Calculations on MgPt (P4/mmm, No. 123) with HSEsol yield a calculated energy band gap of 0.00 eV.
Calculations on PN2F5 (P1, No. 1) with r2SCAN+D3(BJ) yield a calculated energy band gap of 8.32 eV.
With PBEsol, we obtain for Sc3In2GaN6 (P2/m, No. 10) a calculated energy band gap of 0.39 eV.
Calculations on BaSrAg2P2 (P-3m1, No. 164) ((0001)-plane biaxial strain: -3.6%) with N12 yield a calculated energy band gap of 0.00 eV.
Calculations on La4Sc2O9 (P3m1, No. 156) (same cell size and shape as La4Y2O9) with r2SCANh yield a calculated energy band gap of 4.32 eV.
With HSE06, we obtain for Zr2TiNbN4 (P3m1, No. 156) a calculated energy band gap of 0.00 eV.
With DD-RSH-CAM, we obtain for CsRbTeF6 (P3, No. 143) a calculated energy band gap of 9.06 eV.
With r2SCAN+D3(BJ), we obtain for YSO (Cmce, No. 64) a calculated energy band gap of 1.54 eV.